Within r2SCAN meta-GGA, the (110) surface of L12 Fe₃Ga is found to have a workfunction of 4.13 eV.